crystal	space group	system	observed	method	remark	E_surf [J m⁻²]
(010) orthorhombic NbAl surface	Cmmm, No. 65	thickness t = 19.3 Å	-	r²SCAN+rVV10	doubtful: it includes the strain energy of another functional's geometry	2.03
rock-salt YN	Fm-3m	(001) surface, 12.3 Å film	-	SevenNet-l3i5 (machine-learned potential)	-	0.93
(010) monoclinic Ga3AlP2As2 surface	Cm, No. 8	thickness t = 5.9 Å	-	PBE	doubtful: it includes the strain energy of another functional's geometry	0.72
(10-10) rhombohedral PbCdS2 surface	R-3m, No. 166	thickness t = 5.8 Å	-	PBEsol	-	0.52
(110) D03 Mg3La surface	-	thickness t = 5.3 Å	-	PET-OMAD-S (machine-learned potential)	-	0.67
(100) tetragonal AgBiOTe surface	P4/nmm, No. 129	thickness t = 8.1 Å	-	SevenNet-l3i5 (machine-learned potential)	-	0.31
rutile TiO2	P42/mnm	(100) surface, 4.6 Å film	TiO2 (rutile, P42/mnm): mean surface energy 2.2 J/m² (calorimetry)	MACE-MPA-0+D3(BJ) (machine-learned potential)	-	0.98
(10-10) trigonal Ag2In3 surface	P-3m1, No. 164	thickness t = 8.1 Å	-	PET-OMat-S (machine-learned potential)	-	0.51
SnSi3C4	R3m	(11-20) surface, 8.1 Å film	-	PET-OMAD-S (machine-learned potential)	-	2.20
SrZrO2	R3m	(11-20) surface, 3.6 Å film	-	PBE	doubtful: it includes the strain energy of another functional's geometry	0.59
galena (PbS)	-	(001)-oriented surface, thickness t = 15.0 Å	-	r²SCAN	-	0.27
(001) ε-CoSi surface	-	thickness t = 8.8 Å	-	PBE	doubtful: it includes the strain energy of another functional's geometry	1.87
CrCdSTe	P3m1	(11-20) surface, 5.7 Å film	-	PBEsol	-	0.27
FeB-type TiSi	Pnma	(010) surface, 9.1 Å film	-	PBEsol	doubtful: it includes the strain energy of another functional's geometry	2.16
(0001) hexagonal close-packed Lu surface	-	thickness t = 16.4 Å	-	MS2	doubtful: it includes the strain energy of another functional's geometry	1.32
Nb2TiC3	Immm	(010) surface, 4.4 Å film	-	PBE	-	1.67
(11-20) rhombohedral Si2CGe surface	R3m, No. 160	thickness t = 3.6 Å	-	revPBE+D3(BJ)	doubtful: it includes the strain energy of another functional's geometry	1.16
(001) fcc Ni surface	-	thickness t = 3.5 Å	Ni (Fm-3m): mean surface energy 2.28 J/m² (crystal-vapor)	MACE-MPA-0 (machine-learned potential)	-	2.25
(11-20) hexagonal AgAl3 surface	P-6m2, No. 187	thickness t = 10.1 Å	-	EAM (force field)	-	1.08
(11-20) hexagonal Re3N surface	P-6m2, No. 187	thickness t = 7.0 Å	-	r²SCAN	-	3.92
(101) tetragonal SnF2 surface	-	thickness t = 8.6 Å	-	MS2	doubtful: it includes the strain energy of another functional's geometry	0.12
(11-20) rhombohedral YSc2AlN4 surface	R3m, No. 160	thickness t = 4.7 Å	-	LDA	-	2.68
(111) fluorite-type TiH2 surface	-	thickness t = 7.7 Å	-	PBEsol	doubtful: it includes the strain energy of another functional's geometry	1.58
(110) tetragonal Ni3Cu2Al5 surface	P4/mmm, No. 123	thickness t = 6.2 Å	-	WC	doubtful: it includes the strain energy of another functional's geometry	1.75